First-principles data

[r²SCAN] InGaZnO₄ (amorphous, quench rate = 270 K/ps), O atom (bonded to 1 In and 2 Ga; 3.91 Å from the defect) at an O vacancy holding one H (charge +1; as H on metal; the missing O was bonded to 2 In and 1 Ga; nearest metals Ga at 1.5 Å, In at 2.2 Å, In at 2.7 Å, Ga at 3.5 Å and Ga at 3.6 Å) (remark: such values missed their lab check; a learned potential made the glass): quadrupole coupling C_Q of ¹⁷O = 4.14 MHz, field-gradient asymmetry η = 0.16